Simulation summary

In the lab, unstrained Se2Ta (phase not stated) shows a band gap of 0 eV (a metal, no gap). According to rVV10, Se₂Ta [R-3m] (shear strain of +2.25% between the [1-100] and [11-20] directions) has a theoretical band gap of 0.00 eV.